Computed values

Ag2S2SeSn (Cmc2_1); r2SCAN+rVV10; static dielectric constant ε_0 11.6
CuGaMnSe3 (Cc); r2SCAN meta-GGA; ΔE_f -0.68 eV per atom
AlMnPt2 (I4/mmm); r2SCAN meta-GGA; width of the photon-energy range with indefinite permittivity 0.00 eV; C* (CIE L*C*h) 4; CIE 1976 lightness (L*) 80; colour coordinate a* 1; b* (yellowness/blueness) 4; lowest principal plasma energy 2.64 eV
chalcopyrite CuAlS2 (I-42d); PBEsol, with HSE06's band energies; percentage of hole resistivity due to acoustic phonon scattering (rounded to the nearest 5%) 5 %; momentum relaxation time τ_m for holes 42 fs; μ_h along c (tetragonal, trigonal or hexagonal) 79 cm²/(V s); full-matrix-element hole mobility along the axis where it is largest 79 cm²/(V s); thermopower magnitude at a hole density of 10¹⁸ cm⁻³ from the same model 480 uV/K; hole density-of-states effective mass (HSE06 bands) 1.19 m0
rock salt niobium monocarbide (Fm-3m); r2SCAN meta-GGA; electrical resistivity at 300 K 23.3 μΩ·cm [experiment: resistivity 51.1 μΩ cm (cubic)]
CuO4Ru (P2/c); r2SCAN meta-GGA; bulk modulus 178 GPa
KNaSe (Pnma); MPB, on r2SCAN+rVV10 with the gap of HSE06; smallest distance between the centers of two waveguides for 1550 nm light 2625 nm
GeLa2Si2 (Cmcm); r2SCAN meta-GGA; magnetization M 0.00 μ_B/atom
ZrCuSiAs-type LaZnAsO (P4/nmm); Boltzmann equation in r2SCAN; off-diagonal fraction κ_OD/κ_L at 300 K (BTE, r2SCAN) 3.00 %; ratio of κ_L in the most conductive direction to that in the least conductive at 300 K (Boltzmann transport, r²SCAN) 2.45; lowest principal lattice thermal conductivity at 300 K from the phonon Boltzmann equation with r2SCAN force constants 3.12 W/m-K; r2SCAN BTE mode-averaged phonon linewidth normalized by frequency at 300 K 2.00 %; Tr(κ_L)/3 (r2SCAN, T = 300 K) 6.1 W/m-K
YSn2 (Cmmm), (010) surface; r2SCAN meta-GGA; surface energy 0.33 J/m^2
Ti2CAs (P63/mmc); r2SCAN meta-GGA; ΔE_f -1.01 eV per atom
Ge2In6O9Pt (Fm-3m); r2SCAN meta-GGA; magnetization M 0.00 μ_B/atom
Ga2S2Se2Sr(001) surface (Fddd); r2SCAN+rVV10; surface energy 0.58 J/m^2
Al4Sr3Zn (Pmmn); phonons alone in r2SCAN, at 300 K; electron mean free path λ at 300 K (r2SCAN, with any SOC correction) 13.8 nm; resistivity due to electron-phonon scattering at 300 K 37.85 μΩ·cm
MgNY3 (Pm-3m); r2SCAN meta-GGA; cell volume per atom 23.2 Å³ per atom
AlPSZn (Pmn2_1); r2SCAN meta-GGA; shear modulus G 43 GPa; elastic modulus 110 GPa
Mg2Si5N8 (Cc); Boltzmann equation in the hybrid HSE06; wave-like tunneling fraction of κ_L at 300 K from the Boltzmann transport equation with HSE06 7.15 %; ratio of largest to smallest principal lattice thermal conductivity at 300 K from the phonon Boltzmann equation at the HSE06 level 1.70; lattice contribution to the thermal conductivity at 300 K, minimized over direction (Boltzmann equation, HSE06 hybrid functional) 7.96 W/m-K; average fractional linewidth Γ/ω at T = 300 K from the HSE06 phonon BTE 1.24 %; κ_l,avg (HSE06, T = 300 K) 10.6 W/m-K
O3RhSr (Pnma); r2SCAN meta-GGA; density 6.53 g/cc; E_compound − E_competing phases 20 meV atom⁻¹; cohesive energy 4.97 eV per atom; DOS at the Fermi level 0.41 per eV per atom
silicon monoselenide (Cmc2_1); r2SCAN meta-GGA; density 3.48 g/cc; E_compound − E_competing phases 51 meV atom⁻¹; cohesive energy 3.94 eV per atom
Bi2OS2 (P4/nmm), temperature: 300, carriers: electrons, doping: 19; r2SCAN meta-GGA; fraction of electron scattering due to polar phonons in the pure crystal at 300 K 94 %; Fröhlich scattering rate for electrons in the pristine material at 300 K 57.0 per ps; electron DP constant 5.1 eV; optical dielectric constant (AMSET input) 13.5
ScHfRh2 (Fm-3m); r2SCAN meta-GGA; ΔE_f -0.99 eV per atom
PtTa (Pmma); DFT (PBEsol); cell volume per atom 15.9 Å³ per atom
Bi12O20Sc (I23); r2SCAN, from the optical spectrum; plasma frequency of the conduction electrons 1.17 eV
S2Sc3Se2 (C2/m); phonons alone in r2SCAN, at 300 K; electron mean free path λ at 300 K (r2SCAN, with any SOC correction) 8.8 nm; phonon contribution to the electrical resistivity at 300 K at the r2SCAN level, with any spin-orbit coupling (SOC) correction included 32.81 μΩ·cm